PW91 run on TiWRuC [P63mc] finished: D(E) averaged from about 0.2 eV below to about 0.2 eV above EF = 0.679 states/eV per atom
r2SCAN meta-GGA run on trigonal Al3P2As [P3m1] finished: hole effective mass mh* harmonically averaged over directions = 0.336 m_e
SCAN run on L12 AuCu3 [Pm-3m] finished: D(E) averaged from about 0.2 eV below to about 0.2 eV above EF = 0.265 states/eV per atom
rSCAN run on ScInN2 [P-4m2] finished: hole effective mass mh* harmonically averaged over directions = 1.126 m_e